{"compound": "Cd2HgZnS4", "space_group": "P3m1", "method": "AM05", "effective mass of electrons [m_e]": 0.11}
{"compound": "Ta3NbV2N6", "space_group": "P-6", "method": "PBEsol", "resistivity ρ at 300 K [uOhm cm]": 18.9}